crystal	space group	system	theory	remark	E_f [eV atom⁻¹]	lab value
TiCl4	C2/c	-	PBE+D3(BJ)	-	-1.68	-
InGaO2	P4mm	-	PBE+D3(BJ)	-	-1.04	-
GeHf₂O₈W	P2	-	r2SCAN	-	-2.80	-
Sc2GaAlO6	R3	-	r2SCAN	doubtful: it includes the strain energy of another functional's geometry	-3.19	-
Hg₅Se₂Te₃	I4̄m2	-	PBE	doubtful: it includes the strain energy of another functional's geometry	-0.16	-
GeLaSn	I4̄m2	-	PBE	-	-0.60	-
AgGaSeTe	P4/mmm	-	vdW-DF-C09	doubtful: it includes the strain energy of another functional's geometry	-0.17	-
Ni₃PdSi₄	R3	-	r2SCAN	doubtful: it includes the strain energy of another functional's geometry	-0.30	-
CoMn₂Ni₁₂Pd	I4/mmm	-	PBEsol	-	-0.02	-
NbSi₂Ti	P4/mmm	-	PBE	-	-0.34	-
BeCd₂HgSe₄	Pm	-	PBE	-	-0.51	-
AuSbSn₂Te₅	P3m1	-	r2SCAN	doubtful: it includes the strain energy of another functional's geometry	-0.11	-
AsB₃P₂	Imm2	-	PBEsol+D3(BJ)	doubtful: it includes the strain energy of another functional's geometry	-0.30	-
ScPO₄ (scandium orthophosphate)	I4̄	-	SevenNet-l3i5 (machine-learned potential)	-	-2.83	-
BiPb	P6̄m2	-	SevenNet-0 (machine-learned potential)	-	0.03	-
Ag₆CdLi	P4/mmm	-	PET-OMat-S (machine-learned potential)	-	-0.10	-
NbV2Si6	C222	-	MACE-MPA-0 (machine-learned potential)	-	-0.50	-
GeTiZr₂	R3̄m	-	revPBE	not the ground state; doubtful: it includes the strain energy of another functional's geometry	-0.19	-
NbO₆RuSr₂	I4/m	-	r2SCAN	doubtful: it includes the strain energy of another functional's geometry	-2.69	-
H₂KLiS₂	P4̄m2	-	RPBE+D3	-	-0.70	-
K₂SiO₃ (potassium metasilicate)	Cmc2₁	-	PBE	doubtful: it includes the strain energy of another functional's geometry	-2.31	K2SiO3 (phase not stated): formation enthalpy = -357.1 kcal/mol, or -2.581 eV/atom (single crystal, 298 K)
Mo₄S₅Se₃	Pm	ordered, space group Pm, 50% unlike pairs	PBE	doubtful: it includes the strain energy of another functional's geometry	-0.79	-
Sc2InAl2N5	R-3m	-	PBE	doubtful: it includes the strain energy of another functional's geometry	-1.07	-
Cd₆STe₅	P4̄m2	-	PET-MAD-S 1.6 (machine-learned potential)	-	-0.61	-